Within GW (G₀W₀@r2SCAN), vanadium on the Ge site in GeS2 (germanium disulfide) [P42/nmc] (on 1 of 8 sublattice sites) is found to have a theoretical maximum bandgap in the neighbourhood of the Fermi energy of 1.407 eV and a theoretical ε(lowest unoccupied) − ε(highest occupied) of 1.407 eV. As measured, undoped GeS2 (phase not stated) has a band gap of 3.4 eV.
the tantalum nickel germanide Ta6NiGe2 [P-62m] was studied in r2SCAN, where its volume per atom equals 16.5 Å^3/atom.
The (110) surface of Hf2Zr2NbN5 [I4mm] (9.0 Å film) was studied in r2SCAN, where its D(E) averaged from about 0.2 eV below to about 0.2 eV above E_F equals 0.247 states/eV per atom.
Within HSE06, a neutral Co vacancy defect in calcium cobalt palladium germanide CaCoPdGe2 [I-4m2] (vs. pure elements, 25 atoms/cell) (remark: doubtful: it includes the strain energy of another functional's geometry) is found to have a defect formation energy of 1.18 eV.
Within vdW-DF2, a neutral H interstitial in Zn2CdTe3 [Cmc21] (36-atom cell) (remark: doubtful) is found to have a net spin magnetisation per cell of 0.497 μ_B and a max. atomic spin moment m_s of 0.099 μ_B.
Within PET-MAD-S 1.6 (machine-learned potential), Y3AuZn2 intermetallic [P4/mmm] is found to have a volume per atom of 22.8 Å^3/atom.
A (010) slab of copper mercury indium sulfide Cu2HgIn2S5 [Cm] (slab thickness = 3.9 Å) was studied in HSE06 (remark: doubtful: it includes the strain energy of another functional's geometry), where its E_surf equals 0.31 J m-2.
Ag2GeHgSSe3(010) [Cm] (slab thickness = 4.1 Å) was studied in PBEsol, where its VBM depth below vacuum equals 5.81 eV.
Within PBEsol, Ag substituting for Pd (4-fold site) in Ba2YPd3Sb4 [C222] (1 in 9) is found to have a D(E) averaged from about 0.4 eV below to about 0.4 eV above E_F of 0.325 states/eV per atom.
Within HSE06, Zr3Co3ZnHg2 [Amm2] (remark: doubtful) is found to have an E_f of -0.26 eV per atom.
The (10-10) surface of AgCuF6 [R-3] (4.5 Å film) was studied in HSE06, where its theoretical lowest direct band-gap energy E_dir equals 2.287 eV and its max. atomic spin moment m_s equals 0.035 μ_B.
A (110) slab of MgZr2Rh intermetallic [P4mm] (slab thickness = 9.1 Å) was studied in r2SCAN, where its E_surf equals 1.65 J m-2.